| formula | space group | system | theory | remark | result |
|---|---|---|---|---|---|
| MnNaCl3(10-11) slab | R-3 | 10.8 Å slab | DFT-LDA | doubtful: it includes the strain energy of another functional's geometry | surface energy per unit area 0.41 J/m² |
| Ga4Al4SeSTe10 | P1 | - | r2SCAN meta-GGA | - | ΔH_mix relative to Al2Ga2STe5 (Cm) and Al2Ga2SeTe5 (Cm) -0.316 meV atom⁻¹ |
| B4NP2As(010) slab | Cm | 7.6 Å slab | DFT-LDA | - | electron affinity 4.68 eV |
| Y6P5As | C2/m | (010) surface, 17.9 Å film | DFT-LDA | doubtful: it includes the strain energy of another functional's geometry | surface energy per unit area 1.77 J/m² |
| Pt3Ir | Pm-3m | Ni_Ir, 1 out of 8 | r2SCAN meta-GGA | - | substitution energy E_sub -0.44 eV |
| Ti3TaSn2 | P-3m1 | (10-10) surface, 12.1 Å film | EV93 | - | calculated electronic band gap 0.00 eV |
| AgAu5Ba8 | I-4 | Ag_Au^{×} (site 1 of 2), 28 atoms per supercell, pure elements as reference | HSE06 hybrid DFT | doubtful: it includes the strain energy of another functional's geometry | formation enthalpy 1.03 eV |
| In3Hf2Mg | P4/mmm | Hg_In (next to 4 Hf, 4 In and 4 Mg), 3.7% Hg substitution | r2SCAN meta-GGA | doubtful: differences from other cells or methods may come from unequal k-meshes, smearings or other settings | a 3.110 Å; unit-cell edge length c 13.37 Å |
| ZnPt5Mn2 | - | thin film exposing the (100) face, roughly 8 Å in thickness, corresponding to a {110} face of the cubic parent | HSE06 hybrid DFT | - | calculated electronic band gap 0.00 eV |
| ordered Mg2.5Zn0.5Ga2(110) slab | P4/mmm | 7.0 Å slab | HSE06 hybrid DFT | doubtful: the cells may differ in a second way, such as a distortion that only some of them made, so their differences needn't come from the stated change | work function 4.01 eV |
| InPd2U2(100) slab | P4/mbm | 3.7 Å slab | SOGGA | - | DOS near E_F (about ±0.2 eV) 2.662 states/eV per atom; spin polarisation near the Fermi level 43.03 %; largest single-site spin moment (m_max) 2.285 Bohr magnetons |
| YGa3 | C2/m | neutral He interstitial, 36-atom cell, Y-rich | N12 | doubtful: it includes the strain energy of another functional's geometry | formation enthalpy 2.52 eV |
| BaSrF2 | R-3m | - | DFT-LDA | - | DOS near E_F (about ±0.2 eV) 0.316 states/eV per atom; Fermi velocity averaged over the Fermi surface 2.696 10⁵ m/s |
| PuSi | Pnma | (001) surface, 5.6 Å film | PBEsol+SOC | - | DOS near E_F (about ±0.2 eV) 3.179 states/eV per atom; largest single-site spin moment (m_max) 5.113 Bohr magnetons; largest magnitude of the atomic orbital moment μ_L 2.514 Bohr magnetons |
| Ga2BaB2O7 | R32 | - | DFT-LDA | doubtful: it includes the strain energy of another functional's geometry | E_form -2.59 eV per atom |
| SrLaZn2Si2 | P-3m1 | (11-20) surface, 10.5 Å film | HSE06 hybrid DFT | doubtful: it includes the strain energy of another functional's geometry | surface energy per unit area 1.21 J/m² |